Simulation summary

bond-switching model of amorphous SiO2 at normal density, one CO2 molecule, passing through a ring of 8 Si and 8 O at one periodic cell's bottleneck, centred 2.11 Å from the nearest atom of the undisturbed structure, closest contact 2.44 Å between C of the gas and O of the glass by transition-state theory on r²SCAN+rVV10 (remark: not checked against measurements; the glass is a bond-switching model; uncertain by an order of magnitude or more; a real film may be far more permeable) => log10 of the permeability in mol/(m s Pa) (that cell's, dilute gas, 200 °C) -24.0, log10 of the permeability in mol/(m s Pa) (that cell's, dilute gas, 400 °C) -21.5, log10 of the permeability in mol/(m s Pa) (that cell's, dilute gas, 900 °C) -18.8
OSG network (SiCOH) of composition Si27C18O45H54 with 1.5 silicon atoms per CH3 group, one Ar atom by transition-state theory on PBE0-D3(BJ) on r²SCAN+rVV10 geometries (remark: not checked against measurements; the glass is a bond-switching model; uncertain by an order of magnitude or more; a real film may be far more permeable; in some cells what the saddle joins is unconfirmed, or the top is approximate, as no saddle converged) => log10 of the permeability in mol/(m s Pa) (dilute gas, 25 °C, median over 5 cells) -17.1, log10 of the permeability in mol/(m s Pa) (dilute gas, 200 °C, median over 5 cells) -15.8, log10 of the permeability in mol/(m s Pa) (dilute gas, 400 °C, median over 5 cells) -15.1
organosilicate glass (SiCOH) with one methyl group to three Si (modelled as Si30C10O55H30), one CO2 molecule by transition-state theory on PBE0-D3(BJ) on r²SCAN+rVV10 geometries (remark: not checked against measurements; the glass is a bond-switching model; uncertain by an order of magnitude or more; a real film may be far more permeable; in some cells one of the path's saddles is unconfirmed, so the barrier may be too low) => log10 of the permeability in mol/(m s Pa) (dilute gas, 200 °C, median over 5 cells) -19.0, log10 of the permeability in mol/(m s Pa) (dilute gas, 400 °C, median over 5 cells) -17.7